Simulation summary

| crystal | symmetry | case | method | remark | result |
|---|---|---|---|---|---|
| In2GaSb2Bi | Imm2, #44 | - | DFT (PBEsol) | doubtful | Voigt–Reuss–Hill shear modulus 19.98 GPa; isotropic Young's modulus in the Voigt–Reuss–Hill (VRH) scheme 51.78 GPa; Voigt-Reuss-Hill Poisson ratio ν_VRH 0.296; longitudinal wave velocity of the polycrystalline aggregate 3.338 km/s; vt (polycrystal) 1.798 km/s; θD from the mean sound velocity 185.1 K |
| NiPd5Ge2Si | Pm, #6 | keeping the PtPd5Ge2Si lattice | DFT (PBE) | - | mean nearest-neighbour distance 2.475 Å; Ni-site bond length averaged over the 13 nearest neighbours 2.858 Å |
| AgPO2H2 | C2/m, #12 | - | PBE+D4 | - | calculated direct band gap 2.670 eV |
| Sn3Si5Ge8 | Pmm2 | - | r2SCAN meta-GGA | doubtful: it includes the strain energy of another functional's geometry | E_form 0.1 eV/atom |
| MnNiAgGe | F-43m, #216 | - | AM05 | - | calculated bandgap energy 0.0 eV |
| ordered Hf0.5Zr0.5MoSi | Pmc21, #26 | under biaxial strain of +0.8% in the (001) plane | DFT (PBEsol) | - | mean density of states in a window of roughly ±0.4 eV centred on EF 0.470 states/eV per atom; E(ε) − E(0) 2.053 meV atom⁻¹; mean in-plane stress σ∥ (positive = tensile) 2.619 GPa |
| HfMoN2 | P-6, #174 | under uniaxial strain of +1% in the [0001] direction | DFT (PBEsol) | - | volume per atom 11 Å3/atom |
| ordered Ta0.125Nb0.875C | P2/m, #10 | under biaxial strain of -1% in the (001) plane | PET-OMat-S (machine-learned potential) | - | E(ε) − E(0) 3.339 meV atom⁻¹; mean in-plane stress σ∥ (positive = tensile) -4.787 GPa |
| ordered Hg0.5Mg0.5Se0.5Te0.5 | P4/mmm, #123 | - | PET-OMat-S (machine-learned potential) | - | lowest zone-centre optic mode frequency (negative when imaginary) -39.16 1/cm |
| ordered AlP0.6As0.4 | I-4m2, #119 | under biaxial strain of -1.5% in the (110) plane | HSEsol | - | calculated bandgap energy 1.9 eV |
| Al2PAs | R3m | - | DFT-LDA | - | orientationally averaged effective hole mass (harmonic average) 0.276 m_0 |
| ordered ZnSn0.5Si0.5O3 | R3, #146 | - | MACE-MPA-0+D3(BJ) (machine-learned potential) | - | bulk modulus B 155 GPa |